{"compound": "Y4RhAl", "space_group": "F-43m", "system": "Tl substituting for Al, 1 in 4", "method": "MS0", "remark": "doubtful: it includes the strain energy of another functional's geometry", "substitution energy [eV]": -0.37}
{"compound": "Nb3Te4", "space_group": "P63/m", "system": "In substituting for Nb, 1 in 18", "method": "PET-OMat-S (machine-learned potential)", "substitution energy [eV]": 2.09}
{"compound": "cubic Mg2RhZr", "space_group": "F-43m", "system": "substitutional Cd on the Mg site (Cd_{Mg}) (next to 4 Mg and 4 Zr), 1 in every 16 substituted", "method": "optB88-vdW", "remark": "doubtful: it includes the strain energy of another functional's geometry", "substitution energy [eV]": -0.24}
{"compound": "Mo3Al2C", "space_group": "P4132", "system": "Cd substituting for Al, 1 in 8", "method": "SCAN", "remark": "doubtful: it includes the strain energy of another functional's geometry", "substitution energy [eV]": 0.95}
{"compound": "tetragonal Ga2Se2Te", "space_group": "I41md", "system": "substitutional Ti on the Ga site (Ti_{Ga}), 1 in every 16 substituted", "method": "PBEsol", "substitution energy [eV]": 0.04}
{"compound": "tetragonal ordered Sn0.25Si0.25Ge0.5", "space_group": "P-4m2", "system": "substitutional Ga on the Si site (Ga_{Si}) (site 2 of 2), 1 in every 6 substituted", "method": "r2SCAN+SOC", "remark": "doubtful: it includes the strain energy of another functional's geometry", "substitution energy [eV]": -0.15}
{"compound": "WP4", "space_group": "C2/c", "system": "As substituting for P (next to 2 P and 2 W), 1 in 24", "method": "PBEsol", "substitution energy [eV]": 0.68}
{"compound": "AlCTi2 MAX phase", "space_group": "P63/mmc", "system": "substitutional Cl on the C site (Cl_{C}), 1 in every 8 substituted", "method": "PET-MAD-S 1.6 (machine-learned potential)", "substitution energy [eV]": 1.54}
{"compound": "monoclinic Ag2SbSnTe4", "space_group": "P2/m", "system": "substitutional Pb on the Sb site (Pb_{Sb}), 1 in every 4 substituted", "method": "PBEsol", "substitution energy [eV]": -0.32}
{"compound": "monoclinic InN8Sc6Y", "space_group": "C2/m", "system": "substitutional C on the N site (C_{N}) (next to 4 Sc and 2 Y), 1 in every 16 substituted", "method": "OFR2", "remark": "doubtful: it includes the strain energy of another functional's geometry", "substitution energy [eV]": 4.06}
{"compound": "Ga2Se5", "space_group": "I4/m", "system": "Sn substituting for Ga, 1 in 8", "method": "r2SCAN+D3(BJ)", "substitution energy [eV]": 1.59}
{"compound": "rhombohedral C5Hf6", "space_group": "R-3m", "system": "substitutional Zr on the Hf site (Zr_{Hf}) (site 2 of 3), 1 in every 18 substituted", "method": "SevenNet-0 (machine-learned potential)", "substitution energy [eV]": 0.13}
{"compound": "rhombohedral Ga4Ir2Sc", "space_group": "R-3m", "system": "substitutional Si on the Ga site (Si_{Ga}) (10-fold site), 1 in every 16 substituted", "method": "rev-vdW-DF2", "remark": "doubtful: it includes the strain energy of another functional's geometry", "substitution energy [eV]": -0.39}
{"compound": "cubic C6Cr23", "space_group": "Fm-3m", "system": "substitutional Au on the Cr site (Au_{Cr}) (4-fold site), 1 in every 23 substituted", "method": "PBEsol", "substitution energy [eV]": 1.00}
{"compound": "Ru3Rh2CoAl6", "space_group": "C2/m", "system": "Ag substituting for Ru (site 1 of 2), 1 in 6", "method": "PBEsol", "substitution energy [eV]": 0.90}
{"compound": "cubic perovskite barium zirconate", "system": "substitutional Co on the Zr site (Co_{Zr}), 1 in every 8 substituted", "method": "r2SCAN", "remark": "doubtful", "substitution energy [eV]": 9.49}
{"compound": "monoclinic Al6CoNi2Pt3", "space_group": "C2/m", "system": "substitutional Ga on the Al site (Ga_{Al}) (next to 2 Co, 2 Ni and 4 Pt), 1 in every 12 substituted", "method": "PBEsol", "remark": "not the ground state", "substitution energy [eV]": 0.76}
{"compound": "hexagonal Al5Co2", "space_group": "P63/mmc", "system": "substitutional W on the Co site (W_{Co}) (12-fold site), 1 in every 8 substituted", "method": "HSE06", "remark": "doubtful: it includes the strain energy of another functional's geometry", "substitution energy [eV]": 1.85}
{"compound": "scheelite-type strontium molybdate", "space_group": "I41/a", "system": "substitutional Ag on the Sr site (Ag_{Sr}), 1 in every 4 substituted", "method": "N12", "substitution energy [eV]": 8.39}
{"compound": "kagome metal potassium vanadium antimonide", "system": "substitutional In on the Sb site (In_{Sb}) (3-fold site), 1 in every 15 substituted", "method": "r2SCAN+SOC", "substitution energy [eV]": 0.39}
{"compound": "monoclinic MoNb2Se10Ta2", "space_group": "Cm", "system": "substitutional Sb on the Se site (Sb_{Se}) (site 8 of 10), 1 in every 30 substituted", "method": "rVV10", "substitution energy [eV]": 1.84}
{"compound": "tetragonal Ba3Pd4Zn4", "space_group": "I-42m", "system": "substitutional In on the Zn site (In_{Zn}), 1 in every 12 substituted", "method": "SevenNet-l3i5 (machine-learned potential)", "substitution energy [eV]": -0.07}
{"compound": "monoclinic ordered In0.75Ga0.25As", "space_group": "Pm", "system": "substitutional Sn on the As site (Sn_{As}) (site 4 of 4), 1 in every 16 substituted", "method": "HSE06", "remark": "doubtful: it includes the strain energy of another functional's geometry", "substitution energy [eV]": 1.85}
{"compound": "La2Zn6Ge3", "space_group": "P-62m", "system": "In substituting for Zn (7-fold site), 1 in 18", "method": "BEEF-vdW", "remark": "doubtful: it includes the strain energy of another functional's geometry", "substitution energy [eV]": 0.66}